DFT results

alpha-zinc orthovanadate, Ge-on-vanadium substitution, sublattice concentration 1/4 by TM (remark: doubtful: it includes the strain energy of another functional's geometry) → substitution energy 4.20 eV